DFT results

HSE06@PBE predicts that the (11-20) surface of CuPt-ordered InGaP2 (R3m) (8.0 Å film) has a conduction band minimum below the vacuum level of 3.7 eV. DFT (PBE) predicts that the Sn₃Se₂Te(112̄0) surface (No. 164) (8.7 Å thick layer) has a conduction band minimum below the vacuum level of 3.9 eV.